{"formula": "W2NCl8", "sg": "P-1", "case": "bromine substituting for chlorine (site 4 of 4), site fraction 1/24", "xc": "N12", "density of electronic states g(E) within roughly 0.4 eV on either side of the Fermi level [states/eV per atom]": 0.647}
{"formula": "PtNiO2", "sg": "R-3m", "case": "(11-20) face, film thickness 5.7 Å", "xc": "GGA-PBEsol", "remark": "not the ground state", "surface energy per unit area [J/m2]": 1.38}
{"formula": "Nb5Ge", "sg": "Cmmm", "xc": "r²SCAN", "length of lattice vector a [Å]": 4.430, "lattice parameter b [Å]": 13.61, "lattice constant c [Å]": 3.473, "density [g/cm³]": 8.522, "mean NN distance [Å]": 2.801, "average distance from Nb to its 8 nearest neighbors [Å]": 2.836}
{"formula": "ordered Hf0.5Ti0.5IrCoZn", "sg": "P-4m2", "xc": "optB88-vdW", "remark": "doubtful: the average over energy may be far from the value at the Fermi level itself, and can even change the other way", "density of electronic states g(E) within roughly 0.4 eV on either side of the Fermi level [states/eV per atom]": 0.388}
{"formula": "Hf5Ti2C7", "sg": "P-1", "case": "neutral Ti-on-Hf antisite (site 1 of 3), 42-atom cell", "xc": "r²SCAN", "average outward relaxation of the first-neighbor shell around the defect [Å]": -0.043, "maximum change in position of a host atom [Å]": 0.048}
{"formula": "zinc oxide", "sg": "Pnma", "case": "(001) face, film thickness 10.4 Å", "measured": "ZnO (P63mc): electron affinity = 4.3 eV (n-type)", "xc": "r²SCAN+D3(BJ)", "electron affinity [eV]": 3.89}
{"formula": "hexagonal barium bromide", "case": "(10-10) face, film thickness 14.6 Å", "xc": "vdW-DF-cx", "ionization potential [eV]": 6.51}
{"formula": "Ta10Ga6N", "sg": "P-31m", "xc": "r²SCAN+SOC", "remark": "doubtful: the average over energy may be far from the value at the Fermi level itself, and can even change the other way", "density of electronic states g(E) within roughly 0.4 eV on either side of the Fermi level [states/eV per atom]": 0.364}
{"formula": "BeZn3Te4", "sg": "I-42m", "case": "(100) face, film thickness 14.9 Å", "xc": "HSE", "surface energy per unit area [J/m2]": 0.84}
{"formula": "BaSr2TeS2", "sg": "Cc", "xc": "GGA-PBEsol", "remark": "doubtful", "electron effective mass [m0]": 0.40}
{"formula": "CdHg2SeTe2", "sg": "Imm2", "case": "neutral Te interstitial, 30-atom cell", "xc": "HSE", "calculated max. energy gap near EF [eV]": 0.573, "calculated electronic gap between occupied and empty levels [eV]": 0.573}
{"formula": "NaMnBi", "sg": "P4/nmm", "case": "neutral Mn interstitial, 24-atom cell, from the pure elements", "xc": "MACE-MPA-0 (machine-learned potential)", "formation energy [eV]": 1.63}